1. ZnO (P63mc) with B on 6.25% of the Zn sites (2.6×10²¹ cm⁻³), periodic array of neutral dopants, at the undoped r2SCAN lattice, no spin-orbit coupling: LAK on r2SCAN geometries (remark: not checked against measurements) E<sub>F</sub> − E<sub>C</sub> (rigid-band approximation, undoped host at the same electron concentration) 1.737 eV, Fermi-level DOS of the undoped crystal in the rigid-band approximation (RBA) at the same electron density n 3.3e+21 per eV per cm³
2. gaseous Rh(SiH3)(CO), name: carbonyl(silyl)rhodium: PBE0-D3(BJ)//ωB97X-D3(BJ) (remark: not checked against measurements) vertical IP 8.12 eV, adiabatic IP 7.78 eV, EA_vert 0.71 eV, adiabatic electron affinity EA_ad 1.37 eV, VDE of the anion 2.62 eV
3. layer of O adatoms on the Si-terminated (112) surface of tetragonal WSi<sub>2</sub>, slab cell with a surface area of 1.24 nm²: r2SCAN+rVV10//rev-vdW-DF2 (remark: not checked against measurements; the surface itself rearranges; at best metastable in rev-vdW-DF2; may be far too high, as forms that rebuild the surface were set aside) average formation energy per adsorbate at a coverage of 19.3 nm⁻², relative to gas-phase O<sub>2</sub> -3.40 eV
4. aqueous Si(OSiH<sub>3</sub>)<sub>3</sub>-OSiH<sub>3</sub> + HF reaction (Si–O cleavage, SiO<sub>2</sub> cluster model), 3 additional explicit water molecules, 1 M etchant, associative mechanism: PBE0-D3(BJ)/SMD//B3LYP-D4 (remark: this method missed its lab check) Gibbs free energy of the reactant complex relative to the separated reactants at 25 °C 34.1 kJ/mol, free energy of TS1 (Si–F formation with H transfer) relative to the isolated reactants at 25 °C 71.8 kJ/mol, ΔG for forming the first intermediate, an adduct, from the separate reactants at 25 °C 67.0 kJ/mol, G(INT2, adduct) − G(separated reactants) at 25 °C 57.4 kJ/mol, Gibbs energy ΔG of the post-reactive complex relative to the reactants at infinite separation (25 °C) 33.9 kJ/mol
5. the gas-phase dissociative electron attachment e⁻ + VCl3(NHMe) → VCl2(NHMe)⁻ + Cl: PBE0-D3(BJ)//ωB97X-D3(BJ) (remark: not checked against measurements) 0 K thermochemical threshold energy 1.55 eV
6. gas-phase dissociation ZrCl2(NMe2) → ZrCl2 + NMe2: r2SCAN-D4//ωB97X-D3(BJ) (remark: not checked against measurements) 0 K bond dissociation energy 3.96 eV
7. a-InGaZnO (In:Ga:Zn = 3:1:2), Ga atom (neighbours O at 1.89, 1.92, 1.95, 2.00 and 2.11 Å; nearest metal Zn at 2.81 Å; 4.25 Å from the defect) at interstitial H (charge 0; as H on metal; nearest metals Zn at 1.7 Å, Zn at 1.9 Å, Zn at 2.7 Å, In at 3.0 Å and Zn at 3.1 Å): HSE06 on r2SCAN geometries (remark: a learned potential made the glass; the structure isn't a minimum in HSE06; this form is never the stable one in HSE06) integrated s spin density within the atom's PAW sphere 0.001 electrons, atomic p spin population (PAW sphere) 0.003 electrons, on-site d spin population (PAW sphere) 0.002 electrons
8. polar orthorhombic (Pca21) HfO2 with Al on 6.25% of the cation sites and compensating vacancies on 1.56% of the O sites, (111) film at -2% biaxial strain, one quasi-random Hf30Al2O63 cell: r2SCAN+rVV10 (remark: not checked against measurements; the polar phase is strongly distorted) unit-cell parameter a 5.202 Å, lattice parameter b 4.999 Å, c 5.020 Å
9. free pair of neutral rubidium and platinum atoms, lowest-lying state found, central collision (b = 0), energy in the centre-of-mass frame: scalar-relativistic LDA (remark: not checked against measurements) r<sub>min</sub>(E = 300 eV) 0.947 Å, r<sub>min</sub>(E = 1000 eV) 0.706 Å, r<sub>min</sub>(E = 3000 eV) 0.517 Å
10. amorphous SiO2 of ordinary density, built by bond switching, one H2O molecule, at one cell's bottleneck, centred 2.47 Å from the nearest atom of the undisturbed glass, closest contact H to O 1.75 Å: transition-state theory on r2SCAN+rVV10 (remark: not checked against measurements; the glass is a bond-switching model; may hold only below about 10^4 Pa; a lower path may be missing; uncertain by an order of magnitude or more; a real film may be far more permeable) log₁₀ gas permeability in mol·m/(m²·s·Pa), that cell, dilute limit, 25 °C -14.7
11. initially bare TiN(100), then modified (N replaced by 3 F: 1.4 per nm²), recoil ejection of F from the surface, 0.71 nm² slab at 0 K, outermost F launched along the outward normal, 1 bond to substrate Ti: r2SCAN molecular dynamics (remark: not checked against measurements; the fragment may still share charge with the slab where its flight was stopped) energy threshold for recoil-induced ejection (E<sub>thr</sub>) 6.23 eV, threshold recoil energy normalized to the frozen-atom removal energy 1.02
12. the aqueous equilibrium [Mn(HO2)(H2O)5]²⁺ + HO2⁻ ⇌ [Mn(HO2)2(H2O)4]⁺ + H2O, ligand, in any protonation state: peroxide: PBE0-D3(BJ)/SMD//B3LYP-D4 with 12 explicit outer waters (remark: the same calculation in ωB97M-V/SMD missed its lab check; the method's mean absolute error on like measurements is 2.2 log units; spin-contaminated) log stability constant (log₁₀ K) at 25 °C 7.5